CuAg2Pd (I4/mmm) by optB88-vdW (remark: without LO-TO splitting) => highest phonon wavenumber at q = 0 (without LO–TO splitting) 188 cm-1
cubic ZnS, strained +2.25% in shear between [110] and [001] by HISS => calculated E_g 3.86 eV; vs experiment: unstrained ZnS (sphalerite, F-43m): band gap 3.6 eV
RhNiCu2 (Pmm2) by AM05 => average DOS within approximately ±0.4 eV of the Fermi level 1.143 states/eV per atom, DOS spin polarization near E_F -16.96 %, maximum atom-resolved spin moment 0.439 μ_B
MnCo2Sn3 (Cmmm), +2% biaxial strain in the (100) plane by r2SCAN (remark: doubtful: the cells may be in different spin or electronic states, so their differences needn't come from the stated change) => E(ε) − E(0) 1.547 meV per atom, direction-averaged in-plane stress σ_ip (positive for tension) 0.312 GPa